Calculated properties

P diffusion along the Rh(111)/O-terminated α-quartz SiO2(0001) coincidence interface, 13:4 surface unit cells, twist angle 13.9°, in-plane strain in SiO2 of -1.5% and -1.5%; GGA-PBEsol (remark: the same calculation in r2SCAN missed its lab check; an idealized interface; metastable, as the host can rebuild around the defect); migration barrier of the P interstitial or interstitialcy (along [-101]) 1.83 eV; migration barrier of the P interstitial or interstitialcy (along [1-21]) 1.83 eV